1. tetragonal Ru2RbAs2 in I4/mmm, #139: DFT (r2SCAN) bulk modulus B 45 GPa
2. monoclinic LiFe2P2O8 in Cm, #8: r2SCAN+U maximum magnetic moment on an individual atom 3.96 μ_B, saturation magnetization 0.00 T, magnetic energy difference ΔE = E_other − EFM (lowest-energy other order) -12 meV per magnetic atom